Q: What does r²SCAN give for the (110) surface of Ag2PdO2 (space group C2/m) (5.6 Å film)?
A: The IP is 5.70 eV.

Task: estimate the HSE06 result for the (110) surface of HgZnSe2 (space group I-42d) (8.3 Å film).
Answer: IP 6.08 eV

Task: estimate the HSE06 result for the (001) surface of LiO2 (space group Pa-3) (9.6 Å film).
Answer: IP 6.09 eV

Task: estimate the r2SCAN+D3(BJ)-ATM result for the (001) facet of scandium molybdenum oxide Sc2MoO6 (space group P42/mnm) (4.6 Å slab).
Answer: IP 4.64 eV

Task: estimate the mTASK result for the AlZnPS(11-20) surface (space group R3m) (9.6 Å slab).
Answer: IP 6.10 eV

Q: What does r²SCAN give for the (010) facet of bismuth gallium selenide BiGaSe3 (space group P21/m) (15.6 Å slab) (remark: doubtful: the cells may differ in a second way, such as a distortion that only some of them made, so their differences needn't come from the stated change)?
A: The IP is 5.40 eV.

Q: What does HISS+SOC give for a (11-20) film of MgCN2 (about 8 Å thick, with Cd for the outermost Mg)?
A: The IP is 5.97 eV.

Task: estimate the HSE12 result for the (10-10) facet of silver tin chloride AgSnCl3 (space group R-3) (4.1 Å slab).
Answer: IP 7.04 eV

Task: estimate the LDA result for the Zr2N2O(100) surface (space group I4/mmm) (6.0 Å slab).
Answer: IP 4.92 eV

Q: What does LDA give for a two-dimensional (2D) nanosheet of titanium chloride TiCl2 (space group C2/m) (1L)?
A: The IP is 4.84 eV.

Q: What does TM give for a sheet of SbAsO3 (space group P21/c) (1 layer)?
A: The IP is 6.02 eV.

Q: What does HISS give for the (110) facet of francium indium oxide FrInO2 (space group I-42d) (15.7 Å slab)?
A: The IP is 5.82 eV.